When As incorporated on the Te sublattice in ZnGaAlSe$_3$Te (space group P1, No. 1) (substituted fraction x = 1/5) is calculated with LDA (remark: doubtful: it includes the strain energy of another functional's geometry), the energy of substitution is 1.28 eV.

When Ga substituting for Mg in MgNi2O4 (space group I41/amd) (1 in 4) is calculated with LDA (remark: doubtful: it includes the strain energy of another functional's geometry), the energy of substitution is 1.17 eV.